First-principles data

Q: What does r²SCAN+rVV10 give for KAlTe2 (space group R3, #146)?
A: The density is 3.27 g/cm³, the energy above competing phases is 141 meV/atom and the cohesive energy is 3.23 eV/atom.

Q: What does r²SCAN+rVV10 give for Mg3SnO2(PO4)2 (space group P21/c, #14)?
A: The magnetic moment is 0.00 μB/atom.

Q: What does DFT-PBEsol give for Re3B4 (20-21) (space group P63/mmc, #194)?
A: The work function is 5.00 eV.

Q: What does DFT-r2SCAN give for Pb12Ti11TcO36 (space group P4mm, #99)?
A: The density is 7.90 g/cm³, the energy above competing phases is 8 meV/atom and the cohesive energy is 5.68 eV/atom.

Q: What does DFT-r2SCAN give for Ca4SiTe2 (space group Pnma, #62)?
A: The formation energy is -1.21 eV/atom.

Q: What does DFT-HSE06 give for CsCu2NbSe2S2 (space group Ama2, #40)?
A: The calculated least direct gap is 2.61 eV.

Task: estimate the DFT-HSE06 result for Te6S3O20 (space group Pmn21, #31).
Answer: calculated band gap 3.47 eV

Task: estimate the r²SCAN+rVV10 result for CsHf4Nb4Si8Sb4Te4 (space group Cmmm, #65).
Answer: mean surface energy of the equilibrium shape 0.69 J/m², share of the equilibrium shape on its main form of face 64 %, flatness of the equilibrium shape 3.82, elongation of the equilibrium shape 1.01, sphericity of the equilibrium shape 0.70 and formation energy of a 5 nm particle -0.520 eV per atom

Task: estimate the RPBE result for V2RuB2 (0 0 1) (space group Pmmn, #59).
Answer: adsorption energy of whole N2 in RPBE -0.79 eV

Task: estimate the DFT-r2SCAN result for Mn6GeSi (space group P4/mmm, #123).
Answer: formation energy -0.22 eV/atom

Task: estimate the DFT-r2SCAN result for Zr19TiSnSb12N3 (space group P1, #1).
Answer: volume 20.6 Å³/atom

Q: What does r²SCAN+rVV10 give for Rb2ZnSnTe4 (space group I-42m, #121)?
A: The volume is 34.9 Å³/atom.

Q: What does DFT-r2SCAN give for Ta2FeOsAl2 (space group P21/m, #11)?
A: The spin polarisation of the current, negative for the minority spin is 10 %, the lowest plasma frequency of any direction is 2.67 eV, the highest plasma frequency of any direction is 3.66 eV, the resistivity times mean free path is 17.6 10⁻¹⁶ Ω m², the resistivity times mean free path, along the best axis is 12.9 10⁻¹⁶ Ω m² and the resistivity times mean free path, along the worst axis is 22.1 10⁻¹⁶ Ω m².

Task: estimate the DFT-r2SCAN result for CaMn2As2 (10-11) (space group P-3m1, #164).
Answer: surface energy 0.62 J/m2

Task: estimate the r²SCAN+rVV10 result for NaLaSi2Te2O12 (space group P312).
Answer: shear modulus 57 GPa and Young's modulus 144 GPa

Q: What does r²SCANh give for Cu16Zn8Ge7SiS32 (space group P1, #1) (spin-paired calculation)?
A: The calculated band gap is 1.51 eV.